{"formula": "HfZrSbN", "sg": "P-6m2", "xc": "BLYP", "density of states within about 0.2 eV of the Fermi level [states/eV per atom]": 0.403}
{"formula": "cubic NbRh3", "sg": "Pm-3m, #221", "case": "+3% biaxial strain parallel to (110), zero out-of-plane strain", "xc": "HSE06", "density of states within about 0.2 eV of the Fermi level [states/eV per atom]": 0.390, "mean Fermi velocity [10⁵ m/s]": 6.463, "energy relative to the unstrained cell [meV/atom]": 51.01, "mean in-plane stress, positive in tension [GPa]": 17.63}